Simulation summary

## a free-standing (100) film of 6 cation layers cut from antipolar orthorhombic (Pbca) Hf0.5Zr0.5O2, indexed on a 10.0 × 5.2 × 5.1 Å cell, Hf and Zr in alternate planes, with 1 × (O added as a peroxide) on each face per 27 Å² cell
one-shot HSE06 on r2SCAN+rVV10 orbitals and geometries results
remark: this method missed its lab check; the k-mesh can miss a band edge
ionisation potential from the bulk valence band maximum averaged over the two faces: 8.59 eV

## 6-cation-layer unsupported (010) slab of polar Pmn2_1 HfO2, indexing cell 3.4 Å × 5.1 Å × 3.8 Å, H2O uptake of 2 per 26 Å² per side
one-shot HSE06 on r2SCAN+rVV10 orbitals and geometries results
remark: this method missed its lab check; sensitive to the arrangement of H; the k-mesh can miss a band edge
ionisation potential from the bulk valence band maximum averaged over the two faces: 7.25 eV

## m-ZrO2 (-101) slab in vacuum (P21/c, 8 cation layers), H2O adsorbed on both faces, 4 per 35 Å² on each
r2SCAN+rVV10 results
remark: the same calculation in HSE06 missed its lab check; some molecules are loosely bound and turn easily; sensitive to the arrangement of H; the k-mesh can miss a band edge
ionisation potential from the bulk valence band maximum averaged over the two faces: 7.00 eV